Relaxed structures from a DFT study of a Ga vacancy near the interface of Al2SiO5 on GaN(0001)

They can include metastable forms and reference structures, such as a clean host or a free molecule. Learned potentials proposed many of the starting structures, and made any amorphous part.

A periodic cell (Al60Ga149H8N150O152Si30, charge -2, net moment 1 μB), relaxed in HSE06:
549
Lattice="11.037 11.47 0 -11.92 11.47 0 0.5053 -0.5656 23.5528" pbc="T T T"
N 0.467 1.664 0.047
N -10.488 10.136 0.034
N -8.335 12.398 0.023
N 3.145 12.394 0.043
N 2.694 3.967 0.078
N -3.405 5.551 0.083
N -1.197 7.844 0.073
N -4.245 8.603 0.057
N 7.236 8.603 0.057
N 0.993 10.135 0.053
N -2.1 10.87 0.085
N 9.378 10.872 0.075
N 0.026 13.133 0.07
N 2.254 15.433 0.101
N -3.846 17.023 0.082
N -1.639 19.318 0.071
Ga -3.463 12.196 0.503
Ga 8.022 12.197 0.51
Ga -6.538 12.97 0.486
Ga 4.945 12.963 0.504
Ga 3.194 19.007 0.547
Ga 1.416 5.293 0.637
Ga -1.603 6 0.627
Ga -4.784 6.821 0.637
Ga 3.634 7.53 0.554
Ga -5.634 9.834 0.571
Ga 5.848 9.831 0.576
Ga -8.667 10.559 0.587
Ga 2.816 10.554 0.609
Ga -4.351 15.205 0.553
Ga 7.136 15.199 0.559
Ga -7.416 15.986 0.585
Ga 4.07 15.984 0.591
Ga 0.978 16.77 0.643
Ga -2.05 17.48 0.627
Ga -5.231 18.293 0.639
Ga -0.789 3.001 0.655
Ga 0.586 8.325 0.669
Ga -2.543 9.078 0.734
Ga -11.812 11.386 0.722
Ga -0.334 11.377 0.729
Ga -9.684 13.671 0.697
Ga 1.802 13.661 0.703
Ga -1.236 14.473 0.658
Ga 0.143 19.808 0.666
Ga -2.985 20.558 0.735
N -3.88 3.739 2.519
N -7.863 7.561 2.538
N 3.614 7.557 2.539
N -5.635 9.883 2.533
N 5.846 9.88 2.535
N -8.726 10.61 2.537
N -3.449 12.159 2.482
N 8.032 12.159 2.485
N -6.515 12.92 2.455
N 4.957 12.915 2.482
N -4.318 15.21 2.515
N -7.399 15.967 2.53
N -0.788 2.984 2.578
N 1.417 5.299 2.563
N -1.656 6.041 2.576
N -4.758 6.81 2.589
N 0.561 8.332 2.595
N -2.534 9.1 2.646
N 2.758 10.616 2.564
N -11.821 11.37 2.619
N -0.346 11.378 2.642
N -9.63 13.665 2.603
N 1.852 13.661 2.624
N -1.23 14.449 2.599
N 4.07 15.967 2.558
N 0.986 16.764 2.59
N -2.094 17.509 2.577
N -5.198 18.28 2.586
N 0.12 19.799 2.593
N -2.974 20.57 2.643
Ga -8.29 12.41 3.142
Ga -2.549 2.47 3.194
Ga -0.328 4.758 3.224
Ga -3.43 5.523 3.192
Ga -6.533 6.289 3.179
Ga 4.94 6.274 3.192
Ga -1.203 7.812 3.241
Ga -4.326 8.595 3.212
Ga 7.158 8.591 3.216
Ga -7.408 9.347 3.183
Ga 4.08 9.331 3.188
Ga -10.481 10.124 3.24
Ga 1.004 10.109 3.246
Ga -2.131 10.898 3.231
Ga 9.366 10.903 3.244
Ga -5.212 11.665 3.172
Ga 6.283 11.657 3.179
Ga 3.208 12.392 3.204
Ga -3.013 13.94 3.18
Ga -6.094 14.704 3.162
Ga 5.398 14.697 3.17
Ga 2.311 15.467 3.202
Ga -0.779 16.238 3.222
Ga -3.879 16.997 3.189
Ga 1.441 18.535 3.241
Ga -1.648 19.291 3.24
Ga 0.539 1.703 3.318
Ga 2.752 3.998 3.251
Ga 1.881 7.043 3.253
Ga 0.087 13.169 3.258
N -2.581 2.477 5.139
N 2.793 4.126 5.099
N -3.435 5.531 5.146
N -6.533 6.289 5.136
N 4.977 6.312 5.138
N -7.41 9.342 5.146
N 4.073 9.352 5.147
N -5.189 11.657 5.133
N 6.278 11.652 5.136
N -8.091 12.21 5.05
N -2.992 13.936 5.135
N -6.073 14.712 5.117
N 5.383 14.703 5.126
N -3.864 16.997 5.144
N 0.411 1.642 5.162
N -0.34 4.763 5.16
N 1.855 7.086 5.187
N -1.217 7.833 5.184
N -4.327 8.599 5.162
N 7.158 8.593 5.163
N -10.5 10.108 5.184
N 0.986 10.131 5.189
N -2.112 10.892 5.174
N 9.344 10.86 5.178
N 3.191 12.402 5.16
N 0.097 13.168 5.2
N 2.3 15.459 5.158
N -0.774 16.228 5.165
N 1.426 18.529 5.184
N -1.653 19.292 5.184
Ga 0.098 -0.051 5.827
Ga -0.742 2.949 5.78
Ga -3.881 3.738 5.768
Ga 4.471 4.506 5.763
Ga 1.463 5.221 5.781
Ga -1.649 6.025 5.778
Ga -4.768 6.802 5.769
Ga 6.711 6.805 5.773
Ga -7.836 7.563 5.8
Ga 3.639 7.552 5.789
Ga 0.556 8.341 5.829
Ga -2.555 9.098 5.796
Ga 8.921 9.098 5.802
Ga -5.656 9.875 5.79
Ga 5.832 9.865 5.789
Ga -8.761 10.59 5.848
Ga 2.758 10.614 5.819
Ga -0.345 11.382 5.832
Ga -3.432 12.163 5.796
Ga 8.058 12.166 5.788
Ga 4.957 12.924 5.779
Ga -6.501 12.966 5.802
Ga 1.872 13.678 5.812
Ga -1.233 14.449 5.79
Ga -4.325 15.215 5.768
Ga 4.069 15.979 5.773
Ga 0.99 16.742 5.798
Ga -2.102 17.507 5.782
Ga 0.107 19.814 5.832
N -0.79 2.98 7.743
N -3.885 3.736 7.724
N 4.514 4.519 7.726
N 1.433 5.281 7.741
N -1.649 6.04 7.723
N -4.775 6.8 7.721
N 6.709 6.8 7.726
N -7.833 7.559 7.745
N 3.645 7.566 7.742
N -5.653 9.87 7.745
N 5.825 9.87 7.746
N -3.42 12.159 7.745
N 8.053 12.157 7.746
N -6.528 12.932 7.733
N 4.94 12.932 7.729
N -1.223 14.448 7.741
N -4.318 15.204 7.723
N 4.059 15.98 7.726
N 0.994 16.744 7.746
N -2.088 17.508 7.726
N 0.564 8.364 7.784
N -2.55 9.097 7.751
N 8.927 9.088 7.758
N -8.731 10.602 7.794
N 2.747 10.617 7.785
N -0.353 11.378 7.796
N 11.117 11.36 7.804
N 1.864 13.674 7.782
N 0.126 19.825 7.786
N 2.313 2.191 8.133
Ga -0.314 4.749 8.347
Ga -3.423 5.533 8.303
Ga -5.205 11.67 8.346
Ga 6.28 11.666 8.342
Ga -3.872 17.005 8.308
Ga 0.542 1.699 8.365
Ga -2.534 2.477 8.365
Ga 2.748 3.98 8.358
Ga -6.533 6.28 8.396
Ga 4.941 6.276 8.393
Ga 1.887 7.046 8.378
Ga -1.205 7.82 8.358
Ga -4.326 8.583 8.358
Ga 7.154 8.58 8.362
Ga -7.411 9.328 8.43
Ga 4.069 9.323 8.421
Ga -2.129 10.869 8.421
Ga 9.354 10.87 8.422
Ga -8.289 12.398 8.416
Ga 3.202 12.391 8.405
Ga 0.081 13.168 8.391
Ga -2.988 13.947 8.372
Ga -6.111 14.724 8.363
Ga 5.382 14.718 8.359
Ga 2.311 15.475 8.389
Ga -0.769 16.231 8.356
Ga 1.446 18.531 8.388
Ga -1.646 19.297 8.366
Ga -10.495 10.148 8.479
Ga 0.99 10.136 8.466
N -3.406 5.548 10.233
N -3.845 17.017 10.237
N -2.542 2.495 10.333
N -0.312 4.757 10.31
N 1.891 7.065 10.318
N -1.175 7.814 10.298
N -4.334 8.569 10.301
N 7.14 8.568 10.304
N -5.195 11.694 10.269
N 6.267 11.696 10.271
N -2.969 13.964 10.335
N -6.103 14.734 10.314
N 5.369 14.735 10.309
N -0.753 16.224 10.309
N 1.456 18.52 10.323
N -1.609 19.28 10.306
N 0.458 1.676 10.386
N 2.75 4.046 10.381
N 4.944 6.267 10.359
N -7.4 9.284 10.383
N 4.069 9.302 10.379
N 9.3 10.85 10.412
N -2.165 10.861 10.403
N -8.241 12.341 10.422
N 3.197 12.388 10.377
N 0.063 13.165 10.358
N 2.297 15.473 10.36
N 4.501 17.722 10.356
N -10.498 10.164 10.5
N 0.978 10.177 10.483
Ga 2.288 2.199 10.746
Ga -3.881 3.793 10.846
Ga -1.643 6.035 10.842
Ga -4.327 15.264 10.85
Ga -2.09 17.51 10.848
Ga -4.757 6.776 10.879
Ga 6.716 6.778 10.884
Ga 0.58 8.324 10.932
Ga -5.633 9.887 10.893
Ga 5.843 9.884 10.894
Ga -6.51 12.932 10.944
Ga 4.963 12.937 10.933
Ga 1.847 13.674 10.882
Ga 0.145 19.794 10.944
Ga -0.78 3.002 10.97
Ga 4.489 4.511 11.033
Ga 1.439 5.301 10.952
Ga -2.566 9.018 10.994
Ga 8.906 9.018 11
Ga -0.432 11.408 11.04
Ga 11.039 11.409 11.049
Ga -3.476 12.188 10.957
Ga 8.001 12.189 10.954
Ga -1.221 14.477 10.971
Ga 4.057 15.974 11.035
Ga 0.99 16.77 10.953
Ga -7.835 7.516 11.106
Ga 3.633 7.519 11.1
Ga -8.653 10.585 11.128
Ga 2.814 10.593 11.103
H -2.449 8.675 12.485
H -2.915 20.1 12.484
O 5.995 10.328 12.613
O -5.466 10.351 12.607
O 2.237 2.099 12.685
O -3.913 3.836 12.699
O -1.69 5.68 12.696
O -4.632 6.412 12.67
O 0.945 8.208 12.747
O 1.793 13.562 12.747
O -4.338 15.303 12.702
O -2.124 17.143 12.696
O -5.071 17.878 12.676
O -3.571 12.564 12.831
O 7.898 12.561 12.832
O -6.455 13.3 12.805
O 5.011 13.294 12.798
O 0.525 19.635 12.764
O -0.396 0.371 12.915
O -0.384 3.169 12.891
O 4.174 4.168 12.92
O 1.177 5.476 12.864
O 3.559 7.099 12.889
O -8.181 10.358 12.899
O 3.286 10.483 12.88
O -0.834 11.851 12.9
O -0.815 14.629 12.883
O 3.714 15.63 12.912
O 0.74 16.919 12.857
O 3.124 18.521 12.882
Al -4.809 13.74 13.414
Al 6.669 13.739 13.41
Al 0.637 1.789 13.469
Al -0.339 4.84 13.476
Al -3.286 5.433 13.492
Al 0.174 13.25 13.509
Al -0.782 16.303 13.481
Al -3.724 16.903 13.495
Al -8.076 13.715 13.559
Al 3.424 13.719 13.598
Al 2.159 6.653 13.787
Al 1.7 18.132 13.772
Al -2.417 11.665 13.879
Al 9.069 11.673 13.879
O -3.336 10.101 14.005
O 8.145 10.106 14.001
Si -5.022 10.082 14.09
Si 6.461 10.079 14.093
Si 0.554 8.825 14.181
Si 0.111 20.283 14.186
Al -5.12 7.048 14.268
Al 6.36 7.04 14.277
Si 4.283 4.757 14.445
Si -8.61 10.784 14.369
Si 2.866 10.816 14.379
Si 3.83 16.246 14.435
O -0.978 8.887 14.494
O -10.15 10.195 14.457
O 1.338 10.206 14.454
O -1.425 20.336 14.472
O -3.349 7.047 14.607
O 5.968 8.648 14.631
O -5.529 8.652 14.613
O -8.461 12.354 14.599
O -3.787 18.507 14.614
O 3.01 12.385 14.66
O 5.559 5.603 14.844
Al -2.643 8.642 14.84
Al 8.832 8.64 14.833
O 5.11 17.083 14.83
O -2.739 4.499 14.882
O -3.162 15.96 14.874
O 2.959 5.512 15.1
O 1.162 7.542 15.071
O -4.787 13.866 15.09
O 6.665 13.876 15.084
O -7.837 14.712 15.124
O 3.652 14.734 15.13
O 2.505 16.985 15.095
O 0.716 19.004 15.082
O 0.795 1.72 15.152
O -5.434 11.179 15.168
O 6.041 11.183 15.162
O 0.339 13.187 15.183
O -0.293 5.262 15.259
O -0.724 16.718 15.26
O -2.195 12.223 15.463
O 9.276 12.229 15.467
O -7.925 10.29 15.84
O 3.557 10.295 15.835
Si -1.717 4.769 16.021
Si -2.151 16.232 16.022
Al 0.107 6.763 16.424
O -2.868 9.243 16.409
O 8.622 9.247 16.404
Al -0.337 18.227 16.43
Al 1.073 0.836 16.542
Al -6.313 11.098 16.643
Al 5.177 11.098 16.645
Al 0.635 12.302 16.57
Si -5.24 13.904 16.578
Si 6.231 13.909 16.578
Al -8.282 13.877 16.729
Al 3.194 13.87 16.729
O -1.376 3.376 16.836
O -6.607 12.988 16.832
O 4.868 12.989 16.835
O -1.814 14.84 16.839
O -10.701 10.594 16.886
O 0.781 10.589 16.884
O 1.327 14.983 16.948
O 1.768 3.52 16.953
Al 2.78 5.046 16.956
O -1.781 6.118 16.957
Al -2.429 12.83 17.007
Al 9.047 12.84 17.008
Al 2.336 16.512 16.954
O -2.213 17.583 16.954
O -5.323 15.353 17.224
O 6.15 15.355 17.23
O -9.222 12.461 17.276
O 2.256 12.458 17.304
O 1.471 6.191 17.413
O -0.304 8.16 17.392
Al -8.821 10.648 17.382
Al 2.665 10.645 17.386
O 1.026 17.653 17.418
O -0.747 19.629 17.391
O -4.139 13.08 17.536
O 7.332 13.082 17.531
Al 0.23 3.246 17.674
O 4.004 3.884 17.74
O 3.895 6.607 17.695
O 6.719 6.767 17.747
Al -0.209 14.713 17.676
O 3.556 15.349 17.744
O 3.451 18.076 17.694
O -4.767 6.771 17.752
Si -3.331 9.7 17.828
Si 8.154 9.704 17.821
O -4.941 10.133 17.773
O 6.543 10.138 17.766
O -0.168 1.395 17.858
O -0.611 12.861 17.87
Si 0.406 9.429 17.969
Si -0.04 20.9 17.967
Al -3.043 6.729 18.229
O -9.448 9.056 18.188
O 2.036 9.058 18.188
O -7.266 10.805 18.208
O 4.221 10.803 18.206
O -2.546 11.187 18.23
O 8.931 11.193 18.226
Al -3.48 18.201 18.226
Si -6.161 6.889 18.53
Si 5.324 6.891 18.526
Al 2.42 7.324 18.451
Al 1.974 18.793 18.45
Al -6.367 15.547 18.596
Al 5.104 15.543 18.601
O -3.024 8.44 18.807
O 8.458 8.443 18.8
O -0.165 4.102 19.128
O -0.598 15.569 19.131
Al -6.04 10.053 19.214
Al 5.448 10.053 19.214
O -0.225 10.204 19.201
Al -1.165 11.625 19.247
Al 10.315 11.63 19.239
O -0.675 21.672 19.197
O -2.642 5.306 19.27
O -6.514 8.298 19.268
O 4.976 8.302 19.258
O -3.071 16.779 19.268
O -2.312 2.541 19.433
Al -4.375 13.203 19.399
Al 7.097 13.201 19.397
O -2.745 14.013 19.442
O 5.372 5.579 19.55
Si -1.708 4.082 19.647
O -5.719 14.287 19.639
O 5.748 14.281 19.645
Si -2.14 15.554 19.65
O 4.924 17.047 19.554
O -4.821 11.555 19.983
O 6.654 11.552 19.983
O 2.067 6.967 20.055
O 1.629 18.42 20.052
O -0.788 0.907 20.89
O -1.229 12.374 20.899
O -6.129 10.014 21.072
O 5.349 10.014 21.075
O 1.423 2.571 21.304
O -1.342 3.807 21.272
O 2.321 4.731 21.309
O -2.089 7.306 21.314
O -3.447 9.835 21.344
O 8.03 9.837 21.346
O -10.18 11.092 21.295
O 1.297 11.093 21.317
O -4.244 13.468 21.336
O 7.23 13.465 21.338
O 0.98 14.038 21.328
O -1.774 15.28 21.277
O 1.882 16.195 21.327
O -2.53 18.772 21.312
O -5.13 7.489 21.354
O 6.349 7.495 21.354
O -8.556 9.038 21.364
O 2.925 9.044 21.378
O -7.308 14.108 21.405
O 4.167 14.093 21.424
Al -2.035 2.143 21.541
Al -5.821 5.873 21.525
Al 5.662 5.877 21.524
O 0.285 6.029 21.475
Si 2.413 6.359 21.502
O 4.048 6.684 21.5
Al -6.877 8.434 21.544
O 0.232 8.647 21.468
Si -4.725 10.788 21.48
Si 6.752 10.788 21.485
Al -2.475 13.617 21.538
Si -5.676 14.417 21.517
Si 5.799 14.407 21.523
O -5.222 15.959 21.495
O 6.244 15.951 21.503
O -0.146 17.499 21.486
Si 1.966 17.826 21.506
O 3.602 18.148 21.51
O -0.209 20.113 21.453
Al 0.466 4.235 21.594
Al 4.604 8.437 21.557
Al 0.027 15.704 21.607
Al -3.554 8.126 21.716
Al 7.926 8.127 21.718
Al 0.837 0.993 21.754
Al 3.05 3.213 21.796
Si -9.963 9.59 21.82
Si 1.518 9.589 21.836
Al 0.39 12.46 21.77
Al 2.609 14.678 21.812
Si -0.605 7.314 21.874
Si -1.046 18.787 21.872
H -2.938 4.998 22.618
H -1.589 10.222 22.622
H 9.881 10.228 22.612
H -7.885 11.836 22.558
H 3.597 11.828 22.578
H -3.384 16.474 22.617
N -4.741 11.126 23.246
N 6.736 11.126 23.252
N -2.012 1.931 23.428
N 2.313 6.527 23.367
N -2.451 13.403 23.431
N -5.603 14.165 23.404
N 5.875 14.159 23.42
N 1.871 17.994 23.378
N 0.209 4.17 23.512
N -6.007 5.716 23.539
N 5.472 5.719 23.528
N -6.85 8.739 23.497
N 4.628 8.739 23.509
N -0.23 15.642 23.532
